When ordered Mg₀.₅Zn₀.₅Sc (space group Fm3̄m) is calculated with r2SCAN, the length of lattice vector a is 6.904 Å, the theoretical density is 3.626 g/cc, the mean nearest-neighbor separation is 2.989 Å and the shortest nearest-neighbor distance is 2.989 Å.

We ran vdW-DF-C09 on a neutral antimony-on-bismuth antisite (Sb_Bi) (site 3 of 3) in ScBi₃Sb₂Te₉ (space group P3m1) (supercell size: 45 atoms, reference: pure elements) (remark: doubtful: it includes the strain energy of another functional's geometry) and found that its E_f is 0.26 eV.

When the neutral silicon vacancy (V_Si) (site 1 of 2) in TiSi₃C₄ (space group Amm2) (64-atom simulation cell) is calculated with r2SCAN, the calculated widest gap in the density of states around EF is 0.707 eV and the calculated ε(lowest unoccupied) − ε(highest occupied) is 0.346 eV.

When a copper atom occupying a manganese lattice site (Cu_Mn) (15-fold site) in Mn₅Si₃ (space group P6₃/mcm) (1/20 substitution) is calculated with PBEsol (remark: doubtful), the DOS within ~0.4 eV of EF is 1.063 states/eV per atom, the spin polarization P close to the Fermi level is -7.16 % and the largest on-site spin moment is 1.745 Bohr magnetons.

We ran r2SCAN on PdCu₂(001) surface (space group I4/mmm) (8.9 Å thin film) and found that its calculated VBM–CBM gap is 0.00 eV.

We ran r2SCAN on the (10-11) surface of Ti2Cr2C3 (space group R-3m) (12.7 Å film) (remark: doubtful: the reference from which the result counts may be unsound) and found that its E_surf is 2.47 J/m².

When a neutral scandium-on-indium antisite (Sc_In) in ScPd₂In₂ (space group P3̄m1) (30-atom simulation cell) is calculated with PBEsol, the DOS within ~0.4 eV of EF is 0.396 states/eV per atom.

We ran PET-MAD-S 1.6 (machine-learned potential) on ordered CuAlS₁.₅Te₀.₅ (space group C2) and found that its bulk elastic modulus is 73 GPa.

We ran LDA on ScRh₃B₂ (space group P6/mmm) and found that its DOS within ~0.4 eV of EF is 0.460 states/eV per atom.

We ran PET-MAD-S 1.6 (machine-learned potential) on the neutral lanthanum vacancy (V_La) (site 2 of 3) in La₅Si₂Te (space group Fmmm) (supercell size: 32 atoms, reference: pure elements) (remark: doubtful: this method may have relaxed the cell to another structure than the given one) and found that its E_f is 1.82 eV.

We ran PET-OMat-S (machine-learned potential) on Ba3Sr3Ir3Al2Ga (space group Cm) and found that its arithmetic mean of the Voigt and Reuss shear moduli is 8.35 GPa, its modulus of elasticity (Hill average) is 22.23 GPa, its Γ-point frequency of the computational cell's topmost phonon branch is 320.9 cm⁻¹, its energy of mixing ΔE_mix (reference states: BaSrIrGa and BaSrIrAl, both in space group R3m) is -1.828 meV/atom, its Voigt-Reuss-Hill Poisson ratio ν_VRH is 0.331 and its polycrystalline P-wave velocity is 2.454 km s⁻¹.

When LuVO₃ perovskite(100) surface (8.3 Å thin film) is calculated with HSE06 (remark: doubtful: the result may have an error that comes from the set-up or the analysis), the largest on-site spin moment is 1.617 Bohr magnetons.

We ran r2SCAN+D3(BJ) on a sheet of As2Se3 (space group P-3m1) (3 layers) and found that its mh* (harmonic average over directions) is 0.477 m_e.

We ran rev-vdW-DF2 on Pd₃AuSn₆(112̄0) surface (space group R3̄m) (4.4 Å thin film) (remark: doubtful: it includes the strain energy of another functional's geometry) and found that its E_surf is 0.75 J/m².

When Cu₂HgSnSeTe₃ (space group Cm) is calculated with GAM, the DOS within ~0.4 eV of EF is 0.143 states/eV per atom.

When Cr₆Rh₅Pt(001) surface (space group Immm) (5.6 Å thin film) is calculated with LDA (remark: doubtful: the cells may be in different spin or electronic states, so their differences needn't come from the stated change), the magnetic moment per atom is 0.55 μB per atom.

When Ti₂Si₃Nb₂C₇ (space group Cm) is calculated with r2SCAN, the length of lattice vector a is 5.602 Å, the cell length b is 3.234 Å and the unit cell dimension c is 19.04 Å.

When Al substituting for Ge (site 2 of 2) in Ge2Sb4S3Te5 (space group Cm) (1 in 6) is calculated with LDA, the calculated ε(lowest unoccupied) − ε(highest occupied) is 0.000 eV.

We ran HSE06 on Mo₆Ni₇(101̄1) surface (space group R3̄m) (12.1 Å thin film) and found that its E_vac − EF is 4.40 eV.

We ran PBEsol on a neutral Si vacancy (5-fold site) in Ca2Pt4SnSi3 (space group P-4m2) (30-atom cell) and found that its DOS within ~0.4 eV of EF is 0.440 states/eV per atom.

We ran HSEsol on IrPtSn₄ (space group P4/mmm) and found that its calculated VBM–CBM gap is 0.00 eV.

We ran LDA on an isolated sheet of Ni₅SnSe₂ (space group I4/mmm) (1 monolayer) and found that its enthalpy of formation is -0.28 eV per atom.

We ran mBEEF on a (110) slab of Sc₅GeS₄ (film thickness ~12 Å, {210}-oriented with respect to the parent cubic axes) and found that its E_vac − EF is 2.70 eV.

When a zirconium atom occupying a lanthanum lattice site (Zr_La) in LaPd₇ (space group Fm3̄m) (1/4 substitution) is calculated with r2SCAN, the DOS within ~0.4 eV of EF is 0.969 states/eV per atom.

We ran PBEsol on Co₃BSn (space group Pm3̄m) and found that its DOS within ~0.4 eV of EF is 0.796 states/eV per atom.

When a molybdenum atom occupying a vanadium lattice site (Mo_V) in TiV₂Co₉ (space group P4/mmm) (1/8 substitution) is calculated with r2SCAN, the length of lattice vector a is 3.503 Å, the unit cell dimension c is 10.51 Å, the average nearest-neighbor distance at the 12-coordinate dopant site is 2.485 Å and the lattice volume change on a per-atom basis is 0.566 %.

We ran r2SCAN on Rb₄Sr₈Bi₄O₁₉F (space group Fmmm) (remark: doubtful: the moment doesn't fit the electron count, so bands are partly filled on this k-mesh) and found that its calculated widest gap in the density of states around EF is 1.329 eV and its calculated ε(lowest unoccupied) − ε(highest occupied) is 0.000 eV.

When an iridium atom occupying a rhodium lattice site (Ir_Rh) (14-fold site) in Rh₃Ga₄ (space group R3̄m) (1/12 substitution) is calculated with LDA, the DOS within ~0.4 eV of EF is 0.453 states/eV per atom.

We ran r2SCAN on CuAgB₂Se₄ (space group I4̄) and found that its bulk elastic modulus is 88 GPa.

We ran HSE06 on the neutral cadmium vacancy (V_Cd) in Cs₃CdH₅ (space group I4/mcm) (supercell size: 36 atoms, reference: pure elements) and found that its E_f is 1.25 eV.

When Sr substituting for Ba in BaSn3O4 (space group P-62c) (16.7% Sr) is calculated with HISS+SOC, the calculated widest gap in the density of states around EF is 2.904 eV and the calculated ε(lowest unoccupied) − ε(highest occupied) is 2.904 eV.

We ran HSE06 on GeSi₈C(112̄0) surface (space group R3m) (7.4 Å thin film) (remark: doubtful: it includes the strain energy of another functional's geometry) and found that its E_surf is 1.20 J/m².